compound	symmetry	functional	result
CaScInCl6	P-31c	HSE06	theoretical smallest valence-to-conduction band separation at the same k-point 3.70 eV; theoretical fundamental gap including spin–orbit effects 3.54 eV
C15H12O5	P-1, #2	r2SCAN+rVV10	number of electrons in occupied 2p states per C atom 2.6; normalized first moment of the occupied C 2p projected density of states about the VBM -5.24 eV; number of electrons in occupied 1s states per H atom 0.7; normalized first moment of the occupied H 1s projected density of states about the VBM -5.64 eV; number of electrons in occupied 2p states per O atom 4.4; normalized first moment of the occupied O 2p projected density of states about the VBM -4.37 eV
Cs1 F4 V1	P2/c, #13	r2SCAN+U	elastic modulus c11 94.3 GPa; elastic modulus c12 23.2 GPa; elastic modulus c13 -3.7 GPa; elastic modulus c22 72.2 GPa; elastic modulus c23 26.0 GPa; elastic modulus c33 98.3 GPa
Np1 O5 Se1	P21/m, #11	r2SCAN+rVV10	average Np Bader charge 2.92 e; average Se Bader charge 2.16 e; average O Bader charge -1.02 e